DFT results

NbSiP in P4/nmm, No. 129 | HSE06 | density of electronic states g(E) within roughly 0.2 eV on either side of the Fermi level 0.174 states/eV per atom